Computed values

magnesium oxide (MgO) (Fm-3m), point defect N<sub>O</sub>, charge +2, spin 1/2, about C2v symmetry, nucleus: Mg with 5 O at 1.93 to 2.16 Å and 1 N at 1.98 Å, 1.98 Å from the atom with the most spin, mean of 2 alike by hybrid DFT (HSE06) (remark: this charge is never the stable one; the isotropic part lacks core polarization) → isotropic ²⁵Mg hyperfine coupling a 2.12 MHz, axial ²⁵Mg hyperfine coupling b (A∥ = a + 2b) -0.30 MHz